Calculated properties

- orthorhombic GaZr6N4 (space group Cmcm, #63): DFT-HSE06 computed band gap E_g 0.00 eV
- monoclinic MoSi2O7 (space group Cc, #9): r2SCAN+U shear modulus of elasticity 26 GPa, E-modulus 55 GPa
- orthorhombic Fe2TcIn (space group Cmcm, #63): DFT-r2SCAN mass density 8.55 g cm⁻³, formation energy with respect to competing phases 50 meV/atom, cohesion energy 4.48 eV per atom, Fermi-level density of states 0.57 per eV per atom
- tetragonal Ta2Co2GaAs (space group I-42d, #122): DFT-r2SCAN cell volume per atom 15.2 A^3/atom
- rhombohedral AgMoO3 (space group R-3c, #167): DFT-r2SCAN shear modulus of elasticity 75 GPa, E-modulus 199 GPa
- Ca2MgSc2HfO8 (space group P21/c): DFT-r2SCAN mass density 5.10 g cm⁻³, formation energy with respect to competing phases 32 meV/atom, cohesion energy 6.62 eV per atom
- triclinic Li2Cu2Mg2PH4Cl9 (space group P1, #1): DFT-r2SCAN cell volume per atom 20.1 A^3/atom
- orthorhombic TaVO5 (space group Pnma, #62): DFT-r2SCAN E_form -2.83 eV per atom